DFT results

VMo3Se4Te4 in No. 156, neutral Te-site vacancy (v_Te) (site 3 of 4), 36-atom supercell by BEEF-vdW (remark: doubtful: the moment doesn't fit the electron count, so bands are partly filled on this k-mesh) -> net μ_spin per cell 2.821 Bohr magnetons, maximum local spin moment 0.925 Bohr magnetons
Co2Fe9Mn in No. 123 by DFT-PBEsol -> lattice constant a 3.946 Å, cell length c 8.374 Å
SnCd7S2Se6 in No. 1, neutral Se on the S site (SeS) (next to 6 Cd), 32-atom supercell by DFT-PBEsol -> average DOS within approximately ±0.4 eV of the Fermi level 0.136 states/eV per atom
TlZnCsF4 in No. 42 by DFT-PBEsol -> conduction-band effective mass 0.58 m_e